First-principles data

An O atom (bonded to 1 In and 2 Ga; 2.98 Å from the defect) at an O vacancy (charge +2; the missing O was bonded to 1 In and 2 Ga; nearest metals Ga at 2.1 Å, In at 2.4 Å, Ga at 2.5 Å, Ga at 3.2 Å and Ga at 3.4 Å) in amorphous mixed oxide of indium, gallium and zinc in the atomic proportions 1:2:1 was studied in LAK on r2SCAN geometries (remark: such values missed their lab check; a learned potential made the glass), where its NQCC C_Q for ¹⁷O equals 5.36 MHz.

The initial uptake of HfCl4 with no inhibitor on bare Ir(111) vs. a-SiO₂ (4.1 OH/nm²) (precursor pressure of 10 Pa) was studied in transition-state theory on rev-vdW-DF2//r2SCAN+rVV10 (no better than guessing on published processes) (remark: this method missed its lab check on sticking probabilities; first steps on ideal surfaces, not a film's selectivity; one patch of a glass that a learned potential made; the slab has a lower form; this approach missed its lab check on selectivity; uptake on Ir(111) may be too high), where its orders of magnitude by which uptake on Ir(111) is faster than on SiO₂ at 150 °C equals 0.1.